Computed values

Within HSE06 hybrid DFT, a vacancy of N in β-Si3N4 [P63/m] (on the N site with 3 Si neighbours at a mean 1.73 Å, net spin 1 μB at charge +2 and 0 μB at charge +1) (remark: one charge is never the lowest (negative U)) is found to have a total mass-weighted distortion ΔQ (+2/+1) of 2.93 amu^½ Å and a largest single-atom relaxation between charge states +2 and +1 of 0.30 Å.
Interstitial F in monoclinic HfO2 [P21/c] (net spin 2 μB at charge +1 and 1 μB at charge 0, in a metastable form at charge +1) was studied in DD-r2SCAN (remark: the same atoms are lower as another defect), where its total mass-weighted distortion ΔQ (+1/0) equals 3.55 amu^½ Å and its largest single-atom relaxation between charge states +1 and 0 equals 0.16 Å.
Within r2SCAN meta-GGA, the vacancy–Sn complex (V_Si–Sn_Si) in diamond cubic Si [Fd-3m] (net magnetization 1 μB (q = +1), 2 μB (q = 0)) (remark: it has rearranged away from the named sites; the spin is unsure; depends on the cell's size) is found to have a total mass-weighted distortion ΔQ (+1/0) of 0.42 amu^½ Å and a largest single-atom relaxation between charge states +1 and 0 of 0.02 Å.
Si-site Be in α-quartz SiO2 [P3_221] (net magnetization 1 μB (q = -1), 0 μB (q = -2)) was studied in HSE06 hybrid DFT, where its total mass-weighted distortion ΔQ (-1/-2) equals 3.32 amu^½ Å and its largest single-atom relaxation between charge states -1 and -2 equals 0.37 Å.